{"compound": "amorphous HfO2 with 6.7 OH per nm²", "system": "reaction O-H* + ZrCl4 → O-ZrCl3* + HCl at a full inhibitor layer of butanethiol (bound by BuSH + OH* → C4H9S* + H2O; 3.3 per nm²), less one molecule per cell,, 1.19 nm² cell", "method": "rev-vdW-DF2//r2SCAN+rVV10", "remark": "not checked against measurements; one patch of a glass that a learned potential made", "energy change of reaction from isolated reactants to adsorbed products [eV]": -0.61}